Compound & Space group & Method & Magnetic moment per atom [μ_B/atom] \\
\hline
monoclinic RbK2Cu2Cl6 & No. 12 & r2SCAN+rVV10 & 0.09 \\
Nb$_2$WCr intermetallic & P4/mmm, No. 123 & r²SCAN & 0.00 \\